compound  symmetry  method  difference between the direct and fundamental band gaps (HSE06+SOC) [eV]  spin–orbit lowering of the HSE06 gap Eg [eV]
rubidium hexaiodopalladate(IV)  I4/mmm  HSE06 with spin-orbit coupling  0.44  0.20
stannite-type Cu2HgGeS4  -  HSE06 with spin-orbit coupling  0.00  0.00
rocksalt lanthanum mononitride  Fm-3m  HSE06 with spin-orbit coupling  0.00  0.13
scandium oxyiodide  P4/nmm  HSE06 with spin-orbit coupling  0.41  0.05
Cd1 P1 Sb1 Sr2  Cmc2_1  HSE06 with spin-orbit coupling  0.00  0.06
As2 Pt1 Si2  Pmmn  HSE06 with spin-orbit coupling  0.49  0.06
3R-ZrCl2  R3m  HSE06 with spin-orbit coupling  0.64  0.04
half-Heusler lithium zinc antimonide  -  HSE06 with spin-orbit coupling  0.46  0.23
Cs1 S2 Sb1  C2/c  HSE06 with spin-orbit coupling  0.00  0.05
Bi1 In1 Li2 S4  P2/c  HSE06 with spin-orbit coupling  0.46  0.13
orthorhombic palladium disulfide  Pbca  HSE06 with spin-orbit coupling  0.87  0.00
KCu3S2  C2/m  HSE06 with spin-orbit coupling  0.09  0.00
Ca6 N2 Se1 Si1  Cmmm  HSE06 with spin-orbit coupling  0.00  0.00
Li1 P4 Pa7 S12  P1  HSE06 with spin-orbit coupling  0.03  0.07
Ga1 Ge1 Se1  P6_3mc  HSE06 with spin-orbit coupling  0.00  0.10
SrThAs2  R-3m  HSE06 with spin-orbit coupling  0.40  0.14
ordered AgBr0.5Cl0.5  R-3m  HSE06 with spin-orbit coupling  0.00  0.08
KBe4As3  P4/mmm  HSE06 with spin-orbit coupling  0.51  0.12
K1 S2 Sb1  C2/c  HSE06 with spin-orbit coupling  0.00  0.07
KAg3Se2  C2/m  HSE06 with spin-orbit coupling  0.04  0.01
Sr4PtSe3  Pm-3m  HSE06 with spin-orbit coupling  0.07  0.40
β-tin(II) sulfide  Cmcm  HSE06 with spin-orbit coupling  0.37  0.02
Li1 P2 Pa1  I4_1/amd  HSE06 with spin-orbit coupling  0.64  0.02
As1 Cs1 Hg1  P6_3/mmc  HSE06 with spin-orbit coupling  0.09  -0.19
As1 Na1 Te2  P2_1  HSE06 with spin-orbit coupling  0.17  0.19
As1 Te2 Tl1  P2/c  HSE06 with spin-orbit coupling  0.28  0.16
K2 P2 Si1  Ibam  HSE06 with spin-orbit coupling  0.57  0.00
copper antimony ditelluride  P3m1  HSE06 with spin-orbit coupling  0.02  0.39
P1 Pa1 S1  P2_1/c  HSE06 with spin-orbit coupling  0.08  0.01
Hg1 P2 Pd2 S2  P2_1/c  HSE06 with spin-orbit coupling  0.51  -0.03
Cu3 P1 S1 Se3  Pmn2_1  HSE06 with spin-orbit coupling  0.01  0.02
Ga1 Ge1 S1  R-3m  HSE06 with spin-orbit coupling  0.00  0.11